Calculated properties

With RPBE on r2SCAN+rVV10 geometries, we obtain for the short-circuited Cu(111)/Pca2_1-HfO₂(001)/Cu(111) heterostructure (8 cation layers, mismatch taken up by straining the fcc Cu, abrupt interfaces, no domain walls, P = 0 taken at cubic fluorite) (remark: the same calculation in HSE06 missed its lab check; the electrode is strained by up to 5.3%) a hole barrier Φh at the interface with positive bound polarization charge of 1.79 eV.